compound  system  functional  remark  result
a free-standing (101) film of 12 cation layers cut from polar orthorhombic (Pca21) HfO2  polar axis c, with 3 H2O taken up on each face and 1 × (H⁺ taken off on the positive face and H⁺ added on the negative face) per 36 Å² cell  LDA on r2SCAN+rVV10 geometries  not checked against measurements; some molecules are loosely bound and turn easily; sensitive to the arrangement of H  vacuum level difference between the polar faces (positive minus negative) 0.98 eV
a shorted capacitor of polar (Pca21) Hf0.5Zr0.5O2 (111) between Ru(0001) electrodes  6 cation planes thick, ordered alloy, hcp Ru strained to fit the film, abrupt single-domain model, polarization counted from cubic fluorite, with 1/2 N added for each outermost cation at its top interface  LDA on r2SCAN+rVV10 geometries  not checked against measurements; such voltages were far off in lab checks, mostly with the wrong sign  built-in bias from the top-minus-bottom electron barrier difference at zero electric displacement 0.17 V
aqueous [Ti(H2PO2)(OH)3(H2O)2]  distorted octahedral, singlet, ligand bound by 1 O; ligand, in any protonation state: hypophosphite  B3LYP-D4/C-PCM with no outer waters  -  highest harmonic vibrational frequency 3827 cm^-1
aqueous cleavage of the Si-O bond of SiF-O at a corner of the cube Si8O12, whose other corners bear H (a cluster model of SiO2) by water  associative pathway in pure water, 3 extra explicit H2O  ωB97M-V/C-PCM//B3LYP-D4  this method missed its lab check; the change with temperature is unreliable  log10 of the pseudo-first-order Eyring rate constant per bond in s⁻¹ at 80 °C in pure water 1.4; log10 of the pseudo-first-order Eyring rate constant per bond in s⁻¹ at 160 °C in pure water 1.9
wz-CoO(0001) with 5.7 bridging OH nm⁻², as a model of the native oxide on cobalt  reaction MoF6 → MoF5* + F*, cell footprint 1.40 nm²  rev-vdW-DF2//r2SCAN+rVV10  r2SCAN+rVV10 missed its lab check on barriers; a higher saddle may lie on the way; a lower path may exist; includes a rearrangement of the surface; other bonds change too; the saddle may be that of another motion; this method nearly closes the oxide's gap  surface reaction barrier starting from the adsorbed state 0.26 eV
InGaZnO4 with an amorphous structure  Ga atom (with a share of the trapped electrons; neighbours O at 1.87, 1.88 and 1.93 Å; nearest metal In at 2.66 Å; 2.78 Å from the defect) at interstitial H (charge -1; as a hydroxyl; nearest metals Zn at 2.4 Å, Zn at 2.4 Å, Zn at 2.5 Å, In at 2.7 Å and Ga at 2.8 Å)  r2SCAN  not checked against measurements; a learned potential made the glass; metals trap two of the electrons, and in HSE06 such forms are almost never as stable as charge +1; includes a lasting rearrangement of the glass; without the cell's charged background, about 0.2 eV higher per unit of positive charge; with the core hole its sign may differ  Ga 1s XPS binding energy shift (initial-state approximation) referenced to the mean of all Ga sites in the defect-free film 0.29 eV; initial-state ΔBE(Ga 1s) vs. the same atom without the defect 0.49 eV
clean Ru(0001) surface  reaction Hf(OtBu)4 → Hf(OtBu)3* + OtBu* (Hf(OtBu)4 = tetrakis(tert-butoxo)hafnium) at a full inhibitor layer of acetylacetone (enol) (bound by Hacac → C5H7O2* + ½ H2; 2.5 per nm²), cell footprint 1.57 nm²  rev-vdW-DF2//r2SCAN+rVV10  not checked against measurements; the inhibitors move aside, over an unknown barrier  reaction energy from the separated reactants to the adsorbed products 0.24 eV
the gas-phase dissociation SnMeI2 → SnMeI + I  -  ωB97M-V//ωB97X-D3(BJ)  not checked against measurements  bond dissociation energy at 0 K 1.35 eV
CCHCHCO_ads on rhodium (111)  -  RPBE//rev-vdW-DF2  the same calculation in rev-vdW-DF2 missed its lab check  E_form (ref. CH4(g), H2O(g), H2(g)) 5.92 eV
aqueous conversion of [SiO(OH)3]⁻ (tetrahedral, singlet) to [Si(OH)5]⁻ (trigonal bipyramidal, singlet)  stoichiometry completed with H₂O(l)  ωB97M-V/SMD//B3LYP-D4 with 12 explicit outer waters and a learned potential's vibrations  not checked against measurements; unsure by about 10 kJ/mol  standard free energy change ΔG° at 25 °C 39.0 kJ mol⁻¹
N2H4* → NH2NH* + H* on Mo(110) already carrying 2.7 × 10¹⁴ CH2CHCH2/cm²  1.12 nm² of surface per periodic cell  harmonic transition-state theory on r2SCAN+rVV10//rev-vdW-DF2  the same calculation in rev-vdW-DF2 missed its lab check on clean surfaces' barriers  log₁₀ of the forward rate constant k_f (s⁻¹) at 200 °C 9.1; log₁₀ of the forward rate constant k_f (s⁻¹) at 300 °C 9.9; log₁₀ of the forward rate constant k_f (s⁻¹) at 400 °C 10.4; log₁₀(k_−1/s⁻¹), reverse step, per site with θ = 1 for each reacting adsorbate, T = 300 °C -4.8
C2H4* on Si-terminated t-MoSi2(112)  -  optB88-vdW//rev-vdW-DF2  the same calculation in rev-vdW-DF2 missed its lab check  energy of adsorption (negative = exothermic) -1.29 eV; E_f (vs. CH4(g), H2(g)) 1.02 eV